* low-cristobalite SiO2(101) (single-silanol coverage: 4.9 nm⁻²), band of the Si-O stretch of OH bonded to Si (mixed with the bend of OH bonded to Si; motion of the slab's own bonds; the higher in wavenumber of 2 such; one mode per cell) at the reacting site before the step O-MoOCl3* + H2S → O-MoOCl2(SH)* + HCl (earlier: MoOCl4 binds at O-H and loses Cl as HCl), 1.6 nm² per periodic cell: PBEsol mean bond length ⟨r⟩ of the stretching bonds 1.643 Å
* amorphous indium gallium zinc oxide with an atomic ratio of In:Ga:Zn = 1:3:6, Zn atom (bonded to 4 O at 1.96 to 2.09 Å), defect-free quenched configuration #6: r²SCAN with semicore states (remark: such values missed their lab check; a learned potential made the glass) electric quadrupole interaction constant C_Q(⁶⁷Zn) 50.3 MHz
* bare GaAs(110), surface As atom (bonded to H and 3 Ga; 0.3 Å below the adsorbate-free surface's top heavy atom) beside the adsorbed product of the step NH3 → NH2* + H* (NH3 dissociates at a bond to H), coverage 0.74 per nm²: PBEsol ΔSCF on r²SCAN+rVV10 geometries (remark: its lab check passed, but had no case like this; the product may have lower forms) As 3d5/2 BE shift from the substrate signal 0.53 eV
* the reaction SiH2I2* → SiHI2* + H* on Si-terminated CoSi2(111) precovered with 2.7 Me-amd per nm², 1.49 nm² cell, Me-amd: N,N'-dimethylacetamidinate: rev-vdW-DF2 (remark: this method missed its lab check on clean surfaces' barriers; the layer has a lower arrangement that the search missed; the barrier may be too low, as DFT didn't follow the whole path) forward barrier E_a,fwd, referenced to the adsorbed reactant 0.47 eV, E_a,app (from the gas-phase reactant) -0.25 eV